Calculations on the reaction Al* + 3 F* + 2 H2O(g) → Al vacancy + AlF(OH)2(g) + 2 HF(g) at a top Al atom (originally bonded to 3 F and 3 O) on fluorinated α-Al2O3(0001), with 10.2 F per nm² (in a rebuilt form of the surface, 1.37 nm² cell) with HSE06-D3(BJ)//r²SCAN+rVV10 (remark: r2SCAN+rVV10 missed its lab check on which materials etch; the surface has many rebuilt forms, and lower ones may exist) yield an energy of the overall reaction per atom removed of 5.45 eV.
Calculations on the reaction Zr* + 4 F* + 3 HBr(g) → Zr vacancy + ZrFBr3(g) + 3 HF(g) at a top Zr atom (originally bonded to 6 F; already out on the surface, 6.4 Å from its lattice site) on fluorinated monoclinic ZrO2(-111), with 18.0 F per nm² (in a rebuilt form of the surface, 1.33 nm² cell) with HSE06-D3(BJ)//r²SCAN+rVV10 (remark: r2SCAN+rVV10 missed its lab check on which materials etch; the surface has many rebuilt forms, and lower ones may exist; the surface is metastable, as it has a lower form) yield an energy of the overall reaction per atom removed of 2.79 eV.
Calculations on the reaction Hf* + 4 F* + 4 SiBr4(g) → HfBr4(g) + 4 SiFBr3(g) at the added Hf atom (originally bonded to 6 F) on HfF4(100) with an extra HfF4 formula unit (1.52 nm² surface cell) with HSE06-D3(BJ)//r²SCAN+rVV10 (remark: r2SCAN+rVV10 missed its lab check on which materials etch) yield an energy of the overall reaction per atom removed of 0.49 eV.
Calculations on the reaction Ga* + 3 F* + SiBr4(g) → Ga vacancy + GaF2Br(g) + SiFBr3(g) at a top Ga atom (originally bonded to 5 F) on fivefold site on the (01-12) surface of GaF3 (2.01 nm² surface cell) with ωB97M-V//r²SCAN+rVV10 (remark: r2SCAN+rVV10 missed its lab check on which materials etch) yield an energy of the overall reaction per atom removed of 3.44 eV.
Calculations on the reaction Zr* + 4 F* + PEt3(g) → ZrF4(PEt3)(g) at the added Zr atom (originally bonded to 6 F) on β-ZrF4(100) with one extra ZrF4 unit (1.54 nm² surface cell) with r²SCAN+rVV10 (remark: not checked against measurements) yield an energy of the overall reaction per atom removed of 1.05 eV.
With ωB97M-V//r²SCAN+rVV10, we obtain for the etch reaction CoCl2(s) + 2 N2H4(g) → CoCl2(N2H4)2(g) of bulk CoCl2 in R-3m (remark: only r2SCAN+rVV10 has a lab check's verdict; another spin state is close in energy) an energy of the overall reaction per atom removed of -0.12 eV.
With RPBE//r²SCAN+rVV10, we obtain for the reaction Cu* + 2 Cl* + 2 CF3COOH(g) → Cu vacancy + Cu(CF3COO)2(g) + 2 HCl(g) at a top Cu atom (originally bonded to 4 Cl) on CuCl2 surface with (001) orientation (1.67 nm² surface cell) (remark: r2SCAN+rVV10 missed its lab check on which materials etch; a lower magnetic state may exist; its electronic state is in doubt) an energy of the overall reaction per atom removed of 1.84 eV.
Calculations on the reaction Hf* + 4 Cl* + 3 NH3(g) → Hf vacancy + HfCl(NH2)3(g) + 3 HCl(g) at a top Hf atom (originally bonded to 4 O and 3 Cl) on chlorine-terminated m-HfO2(-111) with a Cl surface density of 9.2 nm⁻² (1.31 nm² surface cell) with ωB97M-V//r²SCAN+rVV10 (remark: r2SCAN+rVV10 missed its lab check on which materials etch; includes the strain of a crowded layer; may include a rearrangement of the surface) yield an energy of the overall reaction per atom removed of 4.62 eV.
Calculations on the etch reaction ZnF2(s) + 2 iPrOH(g) → Zn(OiPr)2(g) + 2 HF(g) of ZnF2(s) in P42/mnm with RPBE//r²SCAN+rVV10 (remark: only r2SCAN+rVV10 has a lab check's verdict) yield an energy of the overall reaction per atom removed of 2.11 eV.
Calculations on the reaction Al* + 3 F* + 3 SiI4(g) → Al vacancy + AlI3(g) + 3 SiFI3(g) at a top Al atom (originally bonded to 5 F) on α-AlF3 (11-20) (1.39 nm² surface cell) with r²SCAN+rVV10 (remark: this method missed its lab check on which materials etch) yield an energy of the overall reaction per atom removed of 3.52 eV.
With HSE06-D3(BJ)//r²SCAN+rVV10, we obtain for the reaction Sc* + 3 F* + 2 Hacnac(g) → Sc vacancy + ScF(acnac)2(g) + 2 HF(g) (acnac = 4-iminopent-2-en-2-olate) at a top Sc atom (originally bonded to 5 F) on fivefold site on the (100) surface of ScF3 (1.62 nm² surface cell) (remark: r2SCAN+rVV10 missed its lab check on which materials etch; includes a rearrangement of the surface; the vacancy's form may be peculiar to r2SCAN+rVV10) an energy of the overall reaction per atom removed of 5.11 eV.
With rev-vdW-DF2//r²SCAN+rVV10, we obtain for the reaction La* + 3 Cl* + 3 H(Me2amd)(g) → La vacancy + La(Me2amd)3(g) + 3 HCl(g) (Me2amd = N,N'-dimethylacetamidinate) at a top La atom (originally bonded to 8 Cl) on LaCl3 surface with (10-10) orientation (1.96 nm² surface cell) (remark: r2SCAN+rVV10 missed its lab check on which materials etch) an energy of the overall reaction per atom removed of 6.00 eV.